First-principles data

CCHCHCC adsorbed on the Mo(110) surface by optB88-vdW//rev-vdW-DF2 (remark: the same calculation in rev-vdW-DF2 missed its lab check) => formation energy relative to CH$_{4}$(g) and H$_{2}$(g) 4.04 eV
CHOH adsorbed on the Ru(0001) surface with 1.9 preadsorbed Cp ligands per nm², supercell area of 1.59 nm² by RPBE//rev-vdW-DF2 (remark: the same calculation in rev-vdW-DF2 missed its lab check on clean surfaces; an adsorbed state may be short-lived) => ΔE$_{f}$ (vs. CH$_{4}$(g), H$_{2}$O(g), H$_{2}$(g)) 2.14 eV
CH$_{3}$CHCHCH$_{2}$ adsorbed on the Ir(111) surface by r2SCAN+rVV10//rev-vdW-DF2 (remark: the same calculation in rev-vdW-DF2 missed its lab check) => formation energy relative to CH$_{4}$(g) and H$_{2}$(g) 2.19 eV
nitrogen substituting for oxygen in amorphous InGaZnO$_{4}$, Fermi energy at the conduction band edge, ½N$_{2}$ and ½O$_{2}$ reference states, O site formerly bound to Ga (1.82 Å), Zn (2.01 Å), In (2.11 Å) by HSE06 hybrid DFT (remark: a learned potential made the glass; not checked against measurements, and a related check on crystals missed; one site in one model) => E^f (q = +1) 5.35 eV, E^f (q = -1) 3.43 eV